Calculated properties

Ga3PtSr2 (#187)
functional: r2SCAN
elastic tensor component C11: 113 GPa
elastic tensor component C12: 53.0 GPa
elastic tensor component C13: 34.5 GPa
elastic tensor component C33: 61.7 GPa
elastic tensor component C44: 25.9 GPa

GaSi3Y4 (#25)
functional: r2SCAN
elastic tensor component C11: 179 GPa
elastic tensor component C12: 58.3 GPa
elastic tensor component C13: 27.7 GPa
elastic tensor component C22: 153 GPa
elastic tensor component C23: 47.0 GPa
elastic tensor component C33: 189 GPa

ordered Ba0.5Sr2.5Bi2 (#12)
functional: r2SCAN+rVV10
elastic tensor component C44: 17.1 GPa
elastic tensor component C55: 6.8 GPa
elastic tensor component C66: 18.9 GPa
elastic tensor component C15: 2.9 GPa
elastic tensor component C25: -1.0 GPa
elastic tensor component C35: 0.7 GPa

AlZr4N3 (P63/mmc)
functional: r2SCAN
elastic tensor component C11: 350 GPa
elastic tensor component C12: 114 GPa
elastic tensor component C13: 119 GPa
elastic tensor component C33: 308 GPa
elastic tensor component C44: 141 GPa

CrMnPd6 (#123)
functional: r2SCAN
elastic tensor component C11: 209 GPa
elastic tensor component C12: 141 GPa
elastic tensor component C13: 142 GPa
elastic tensor component C33: 208 GPa
elastic tensor component C44: 87.0 GPa
elastic tensor component C66: 88.1 GPa

Ce2Ir3Si5 (#72)
functional: r2SCAN
elastic tensor component C11: 292 GPa
elastic tensor component C12: 114 GPa
elastic tensor component C13: 104 GPa
elastic tensor component C22: 267 GPa
elastic tensor component C23: 103 GPa
elastic tensor component C33: 239 GPa

BiCaFeO5 (#14)
functional: r2SCAN+U
elastic tensor component C11: 132 GPa
elastic tensor component C12: 45.3 GPa
elastic tensor component C13: 49.7 GPa
elastic tensor component C22: 180 GPa
elastic tensor component C23: 78.7 GPa
elastic tensor component C33: 135 GPa

P5Sr8Te (#82)
functional: r2SCAN+rVV10
elastic tensor component C11: 87.1 GPa
elastic tensor component C12: 20.1 GPa
elastic tensor component C13: 19.6 GPa
elastic tensor component C33: 93.9 GPa
elastic tensor component C44: 21.1 GPa
elastic tensor component C66: 18.1 GPa

Ag3Sn (#187)
functional: r2SCAN
elastic tensor component C11: 107 GPa
elastic tensor component C12: 68.7 GPa
elastic tensor component C13: 59.5 GPa
elastic tensor component C33: 124 GPa
elastic tensor component C44: 4.5 GPa

AuBi2Se2 (#11)
functional: r2SCAN+rVV10
elastic tensor component C46: -0.4 GPa

CaLa4O13Si3 (#173)
functional: r2SCAN
elastic tensor component C11: 192 GPa
elastic tensor component C12: 79.6 GPa
elastic tensor component C13: 81.4 GPa
elastic tensor component C33: 232 GPa
elastic tensor component C44: 47.2 GPa

Pt5Sc (#65)
functional: r2SCAN
elastic tensor component C44: 101 GPa
elastic tensor component C55: 115 GPa
elastic tensor component C66: 108 GPa

Ca4GeS5 (#79)
functional: r2SCAN
elastic tensor component C16: -12.0 GPa

RuScTi2 (#71)
functional: r2SCAN
elastic tensor component C11: 259 GPa
elastic tensor component C12: 66.7 GPa
elastic tensor component C13: 82.7 GPa
elastic tensor component C22: 213 GPa
elastic tensor component C23: 67.7 GPa
elastic tensor component C33: 234 GPa

C2H18N8O8P2 (#2)
functional: r2SCAN+rVV10
elastic tensor component C45: 0.2 GPa
elastic tensor component C46: -0.9 GPa
elastic tensor component C56: 1.7 GPa

Ca8InGa2 (C2/m)
functional: r2SCAN
elastic tensor component C44: 25.6 GPa
elastic tensor component C55: 9.8 GPa
elastic tensor component C66: 23.2 GPa
elastic tensor component C15: -4.6 GPa
elastic tensor component C25: -0.1 GPa
elastic tensor component C35: -0.3 GPa

NbSiZr (#62)
functional: r2SCAN
elastic tensor component C11: 264 GPa
elastic tensor component C12: 124 GPa
elastic tensor component C13: 85.3 GPa
elastic tensor component C22: 242 GPa
elastic tensor component C23: 97.8 GPa
elastic tensor component C33: 319 GPa

C3H5LiO4 (#14)
functional: r2SCAN+rVV10
elastic tensor component C11: 40.8 GPa
elastic tensor component C12: 13.8 GPa
elastic tensor component C13: 26.1 GPa
elastic tensor component C22: 34.7 GPa
elastic tensor component C23: 17.0 GPa
elastic tensor component C33: 48.0 GPa

InCrS3 (Cmc21)
functional: r2SCAN+rVV10
elastic tensor component C11: 125 GPa
elastic tensor component C12: 21.5 GPa
elastic tensor component C13: 49.1 GPa
elastic tensor component C22: 45.2 GPa
elastic tensor component C23: 19.9 GPa
elastic tensor component C33: 155 GPa

Y3Sc2Ru2 (C2/m)
functional: r2SCAN
elastic tensor component C46: 2.4 GPa

B4Co3Fe (#6)
functional: r2SCAN
elastic tensor component C44: 184 GPa
elastic tensor component C55: 151 GPa
elastic tensor component C66: 211 GPa
elastic tensor component C15: 12.3 GPa
elastic tensor component C25: 11.2 GPa
elastic tensor component C35: 14.3 GPa

ordered LaMg0.25Zn0.75 (#47)
functional: r2SCAN
elastic tensor component C44: 12.7 GPa
elastic tensor component C55: 36.0 GPa
elastic tensor component C66: 35.9 GPa

CuNiCoS4 (Imma)
functional: r2SCAN
elastic tensor component C44: 55.1 GPa
elastic tensor component C55: 53.0 GPa
elastic tensor component C66: 49.1 GPa

BaCoLaNbO6 (#1)
functional: r2SCAN+U
elastic tensor component C24: 10.1 GPa
elastic tensor component C25: -2.0 GPa
elastic tensor component C26: 2.2 GPa
elastic tensor component C34: 10.6 GPa
elastic tensor component C35: -1.0 GPa
elastic tensor component C36: -2.9 GPa

C2H4O2N2 (#14)
functional: r2SCAN+rVV10
elastic tensor component C46: 8.4 GPa

Cr2Si2Sm (#139)
functional: r2SCAN
elastic tensor component C11: 158 GPa
elastic tensor component C12: 71.7 GPa
elastic tensor component C13: 56.4 GPa
elastic tensor component C33: 210 GPa
elastic tensor component C44: 90.7 GPa
elastic tensor component C66: 74.7 GPa

Ag2Mg7Sr3 (#166)
functional: r2SCAN
elastic tensor component C11: 52.0 GPa
elastic tensor component C12: 17.8 GPa
elastic tensor component C13: 23.4 GPa
elastic tensor component C33: 58.4 GPa
elastic tensor component C44: 17.7 GPa
elastic tensor component C14: 1.9 GPa

C6H14Cl3N2NaO8 (P-1)
functional: r2SCAN+rVV10
elastic tensor component C11: 36.9 GPa
elastic tensor component C12: 11.6 GPa
elastic tensor component C13: 8.7 GPa
elastic tensor component C22: 52.5 GPa
elastic tensor component C23: 12.0 GPa
elastic tensor component C33: 35.4 GPa

AgLaO8S2 (#2)
functional: r2SCAN
elastic tensor component C11: 165 GPa
elastic tensor component C12: 53.7 GPa
elastic tensor component C13: 52.8 GPa
elastic tensor component C22: 108 GPa
elastic tensor component C23: 48.3 GPa
elastic tensor component C33: 118 GPa

La6SnTe5 (#12)
functional: r2SCAN+rVV10
elastic tensor component C11: 96.0 GPa
elastic tensor component C12: 30.6 GPa
elastic tensor component C13: 47.5 GPa
elastic tensor component C22: 95.6 GPa
elastic tensor component C23: 47.6 GPa
elastic tensor component C33: 78.3 GPa

ordered ZnSn0.5Si0.5As2 (#82)
functional: r2SCAN
elastic tensor component C16: -0.8 GPa

FeGaNiO4 (#91)
functional: r2SCAN+U
elastic tensor component C11: 327 GPa
elastic tensor component C12: 127 GPa
elastic tensor component C13: 161 GPa
elastic tensor component C33: 294 GPa
elastic tensor component C44: 101 GPa
elastic tensor component C66: 66.7 GPa